| formula | case | method | remark | result |
|---|---|---|---|---|
| vacuum-separated ZrO2 (201) slab containing 3 cation planes and constructed from the antipolar orthorhombic structure (space group Pbca) | Miller indices referred to a 10.1 × 5.3 × 5.1 Å cell, clean surface | r2SCAN+rVV10 | not checked against measurements; the film left that phase as it relaxed, and what it became depends on the search | surface excess energy per unit area relative to the parent crystal, averaged over both sides 1.612 J/m²; ΔE_tot w.r.t. the bulk P21/c phase 1283.7 meV per cation; absolute vacuum-level difference between the two surfaces 0.00 eV |
| a free-standing (001) film of 4 cation layers cut from polar orthorhombic (Pca21) HfO2 | polar axis c, 1×2 cell, with 1 × (O²⁻ added on the positive face and O²⁻ taken off on the negative face) per 52 Å² cell, faces named by its polarization as cut | HSE06 on r2SCAN+rVV10 geometries | not checked against measurements; the film left that phase as it relaxed, and what it became depends on the search | surface excess energy per unit area relative to the parent crystal, averaged over both sides 1.527 J/m²; ΔE_tot w.r.t. the bulk P21/c phase 696.8 meV per cation; ΔE_vac (P+ surface minus P− surface) 0.30 eV |